ZnFe2MnN (P4/mmm), biaxially strained by -1% in the (110) plane | r2SCAN+rVV10 | density of states within about 0.2 eV of the Fermi level 0.490 states/eV per atom | spin polarisation near the Fermi level -65.96 % | largest spin moment on one atom 3.158 μB | energy relative to the unstrained cell 2.415 meV/atom | mean in-plane stress, positive in tension -3.273 GPa
ordered Ta0.25Nb0.75W0.5Mo0.5 (I4mm) | DFT-LDA | theoretical band gap 0.00 eV
SrOs2O6 (P-31m), +1.5% biaxial strain in the (0001) plane | HSE06 hybrid DFT | volume 14.0 Å³ per atom
MgRuAs (P4/nmm) | r2SCAN+SOC | volume 17.0 Å³ per atom
RhIrBaB2 (F222) | vdW-DF-cx | density of states within about 0.4 eV of the Fermi level 0.267 states/eV per atom
Cd3Ca2SrSe6 (C2) | DFT (PBEsol) | hole mass (harmonic mean over directions) 0.497 m_e | shear modulus (Hill average) 27.29 GPa | Young's modulus (Hill average) 70.61 GPa | highest zone-centre vibration of the computed cell 210.2 cm⁻¹ | Poisson's ratio (Hill average) 0.294 | longitudinal speed of sound in a polycrystal 4.119 km/s
Zr2Ta2SiGe (Imma), +2% biaxial strain in the (001) plane, other dimensions held | DFT-LDA | density of states within about 0.4 eV of the Fermi level 0.478 states/eV per atom
GaPd2Mg (P4/mmm) | HSE06 hybrid DFT (remark: doubtful: it relaxed to a cell whose proportions differ from the given one's by over 8%) | formation energy -0.87 eV per atom
Al2NiMo (Fm-3m) | r2SCAN meta-GGA | formation energy -0.22 eV per atom
GaAuTe2 (P3m1) | SOGGA11 | theoretical band gap 0.00 eV
chalcopyrite GaAlAs2 (I-42d) | mBEEF | energy relative to the P-4m2 structure 1.38 meV/atom
Hg2SbI2 (P-1) | vdW-DF3-opt1 | theoretical smallest direct gap 1.465 eV
ordered NbAs0.5P0.5 (Imm2) | SevenNet-0 (machine-learned potential) | bulk modulus 163 GPa
ordered Ta0.5Nb0.5W (F-43m), at the lattice parameters of TaW2Mo | DFT (PBEsol) (remark: doubtful) | mean Fermi velocity 7.443 10⁵ m/s
SrInGeH (P3m1) | MACE-MPA-0 (machine-learned potential) (remark: without LO-TO splitting) | highest zone-center phonon 993 cm⁻¹
AuCaN (P42/mmc) | PET-MAD-S 1.6 (machine-learned potential) | shear modulus (Hill average) 44.94 GPa | Young's modulus (Hill average) 116.0 GPa | elastic constant C11 269.1 GPa | elastic constant C12 68.18 GPa | elastic constant C13 31.06 GPa | elastic constant C33 113.8 GPa
Ga2AlGe (P4/mmm) | WC | volume 17.9 Å³ per atom
RhMgCsCl6 (P312) | evGW0@PBEsol | theoretical smallest direct gap 4.501 eV
rock-salt TaC (Fm-3m), -1.5% biaxial strain in the (110) plane, other dimensions held | DFT (PBEsol) | density of states within about 0.2 eV of the Fermi level 0.298 states/eV per atom | mean Fermi velocity 9.777 10⁵ m/s | energy relative to the unstrained cell 12.97 meV/atom | mean in-plane stress, positive in tension -13.25 GPa
AgBa2O2Br (R-3m) | DFT (PBEsol) | lowest optical phonon at the zone centre (negative if imaginary) 42.86 cm⁻¹ | mean lattice thermal conductivity at 300 K 3.182 W/(m K) | lattice thermal conductivity across the c axis at 300 K 3.244 W/(m K) | lattice thermal conductivity along the c axis at 300 K 3.058 W/(m K) | mean lattice thermal conductivity at 300 K with a single isotope of each element 3.199 W/(m K)
Ag2BaSiS4 (I222) | r2SCAN meta-GGA | static dielectric constant 11.2
AgNb2C (P63/mmc) | DFT-LDA | formation energy -0.31 eV per atom
CdNi2Ba (R-3m), at the lattice parameters of BaRh2Cd | DFT-LDA | density of states within about 0.2 eV of the Fermi level 0.703 states/eV per atom | mean Fermi velocity 4.423 10⁵ m/s
Cd3Ca2SrO6 (C2/m) | r2SCAN meta-GGA (remark: doubtful) | hole mass (harmonic mean over directions) 1.008 m_e